Formula	Symmetry	Case	Theory	Incompressibility [GPa]
rhombohedral BaLa₂Ir	R3̄m	cell parameters taken from BaLa₂Co	GGA-PBEsol	27